Calculated properties

PBEsol+DMFT predicts that VSTe [#10] has a largest lasting moment of a d shell in the paramagnet of 0.893 μB, a largest instantaneous moment of a d shell of 2.009 μB and a mass enhancement of the quasiparticles of 1.745.
PBEsol+DMFT gives FeNi<sub>7</sub>B<sub>4</sub> [#35] a largest lasting moment of a d shell in the paramagnet of 1.126 μB, a largest instantaneous moment of a d shell of 2.021 μB and a mass enhancement of the quasiparticles of 1.833.
PBEsol+DMFT gives Mn2CuIn [F-43m] a largest lasting moment of a d shell in the paramagnet of 3.390 μB and a largest instantaneous moment of a d shell of 3.568 μB.
PBEsol+DMFT gives Hf2ZrVN4 [Pmmm] (on the lattice of Hf2ZrTiN4) a largest lasting moment of a d shell in the paramagnet of 2.185 μB and a largest instantaneous moment of a d shell of 2.554 μB.